NiSi3V (space group Cmmm, #65) by hybrid DFT (HSE06) → V/N 14.2 Å³ per atom
MgPb4SeTe4 (space group I4/mmm, #139) by DFT-PBEsol (remark: without LO-TO splitting) → ω_max(Γ) 257 cm^-1
C4Ti4Zr (space group I4/m, #87) by PET-MAD-S 1.6 (machine-learned potential) (remark: without LO-TO splitting) → ω_max(Γ) 650 cm^-1
BaCuPS4 (space group I-4, #82), biaxial ε∥ = +4.5%, (001) plane by r2SCAN+D4 → theoretical Eg 2.46 eV
B4C2Cu3RhY2 (space group C222, #21) by MACE-MPA-0 (machine-learned potential) (remark: without LO-TO splitting) → ω_max(Γ) 1261 cm^-1
Hg3Se3SnTe (space group Amm2, #38) by DFT (r2SCAN) (remark: doubtful) → average nearest-neighbor distance ⟨dNN⟩ 2.882 angstrom
CoHf5Os4 (space group P4/mmm, #123), biaxial ε∥ = -1.5%, (001) plane by SevenNet-l3i5 (machine-learned potential) → V/N 16.9 Å³ per atom
Al6NiRu5 (space group Cmmm, #65) by DFT (LDA) (remark: doubtful: it includes the strain energy of another functional's geometry) → formation enthalpy -0.67 eV atom⁻¹